Formula, Space group, Theory, Result
MgSc2Au2, P4/mbm, r²SCAN+D3(BJ), cell volume per atom 20 A^3/atom
Ni2AgSn4, R-3m, HSE12s, electronic density of states near the Fermi level (within about 0.2 eV) 0.276 states/eV per atom